Calculated properties

r2SCAN meta-GGA predicts that KEuW2O8 [C2/c] has a CBM effective mass of 44.00 m_0.
r2SCAN meta-GGA predicts that Rh5Al2Si [Pbam] has a shear elastic modulus of 111 GPa, an elastic modulus (E) of 288 GPa, a Poisson coefficient of 0.29, a crystallographic density Dx of 9.34 g/cm3, a hydrostatic bulk modulus of 232 GPa and a universal anisotropy index A^U of 0.07.
r2SCAN+rVV10 shifted to the HSE06 gap gives BaAg2HfS4 [I222] a calculated energy difference ΔE (absorption onset minus band gap) of 0.43 eV, an energy at which direct absorption first reaches 10 per micrometre of 3.22 eV, a direct optical absorption coefficient α at λ = 589 nm of 0.00 per μm and a η_max of an ideal 0.5 μm thick solar cell (direct transitions only) of 13.1 %.
r2SCAN meta-GGA predicts that HfTi2Nb3 [P-1] has a plasma energy ħω_p of 3.35 eV, an rms electron group velocity at EF of 2.44 ×10⁵ m/s, a product of resistivity and mean free path of 11.7 ×10⁻¹⁶ Ω m², a lowest Drude plasma frequency of 3.00 eV, a maximum plasma energy ħω_p of 3.67 eV and a ρ × λ (best axis) of 9.90 ×10⁻¹⁶ Ω m².
r2SCAN meta-GGA gives PuRh2 [Fd-3m] a Fermi-level DOS including spin-orbit effects of 1.44 per eV per atom.
r2SCAN+rVV10 predicts that Sr2LaSe3 [P-3m1] has an electric field gradient (EFG) Vzz at strontium nuclei of -0.42 ×10²¹ V/m², a Sr quadrupolar asymmetry parameter ηQ of 0.00, an unsigned quadrupole coupling constant (QCC) of Sr of 3.13 MHz, a highest nuclear quadrupole resonance frequency of strontium of 0.522 MHz and an electric field gradient (EFG) Vzz at lanthanum nuclei of -0.03 ×10²¹ V/m².
r2SCAN+rVV10 predicts that Ba6AuP2N [P21/c] has a number of electrons in occupied 5p states per Ba atom of 6.0, a mean energy of the filled barium 5p states measured from the Fermi level of -14.18 eV, a number of electrons in occupied 5d states per Au atom of 9.8, a mean energy of the filled gold 5d states measured from the Fermi level of -4.87 eV, a number of electrons in occupied 3p states per P atom of 4.8 and a mean energy of the filled phosphorus 3p states measured from the Fermi level of -2.05 eV.
r2SCAN meta-GGA predicts that Nb2Fe3Ir [R-3m] has an E_f of -0.21 eV per atom.